Calculated properties

La6Ti3O5Se9(201) in C2/m, terminated by half a plane of Se over Ti and, on the other side, terminated by half a plane of Se over La
functional: r2SCAN meta-GGA
surface energy γ̄ (mean of top and bottom surfaces): 0.69 J/m^2
mean direction-averaged surface stress (tensile positive): 0.4 N/m

ordered BaZr0.75Ti0.25O3(101) in P4/mmm, terminated by half a plane of BaO over TiO2 and, on the other side, terminated by half a plane of BaO over ZrO2, BaO and ZrO2
functional: r2SCAN meta-GGA
surface energy γ̄ (mean of top and bottom surfaces): 1.13 J/m^2
mean direction-averaged surface stress (tensile positive): 0.5 N/m

ordered ZnTe0.5Se0.5(11-3) in Cm, terminated by Zn2TeSe over Zn2TeSe
functional: r2SCAN+rVV10
surface energy γ̄ (mean of top and bottom surfaces): 0.47 J/m^2
mean direction-averaged surface stress (tensile positive): 0.3 N/m

Co3S4 in Fd-3m, (100) surface, ending in Co over 2 S and, on the other side, ending in 2 S over 2 Co
functional: r2SCAN meta-GGA
surface energy γ̄ (mean of top and bottom surfaces): 0.95 J/m^2
mean direction-averaged surface stress (tensile positive): -0.4 N/m

Zr3Ti2Ga3 in P63/mcm, (0001) surface, ending in Zr3Ga3 over 2 Ti and, on the other side, ending in 2 Ti over Zr3Ga3
functional: r2SCAN meta-GGA
surface energy γ̄ (mean of top and bottom surfaces): 1.84 J/m^2
mean direction-averaged surface stress (tensile positive): 0.5 N/m

D022-TiGa3(001) in I4/mmm, terminated by TiGa over 2 Ga and, on the other side, terminated by 2 Ga over TiGa
functional: r2SCAN meta-GGA
surface energy γ̄ (mean of top and bottom surfaces): 1.55 J/m^2
mean direction-averaged surface stress (tensile positive): 1.4 N/m

Ti6Pt7Al16(111) in Fm-3m, terminated by 3 Ti over 3 Al and, on the other side, terminated by 3 Al over Al
functional: r2SCAN meta-GGA
surface energy γ̄ (mean of top and bottom surfaces): 1.55 J/m^2
mean direction-averaged surface stress (tensile positive): 2.3 N/m

TaMnGe(10-10) in P-62m, terminated by half a plane of Mn over Ge and, on the other side, terminated by half a plane of Mn over TaMnGe
functional: r2SCAN meta-GGA
surface energy γ̄ (mean of top and bottom surfaces): 2.14 J/m^2
mean direction-averaged surface stress (tensile positive): 1.9 N/m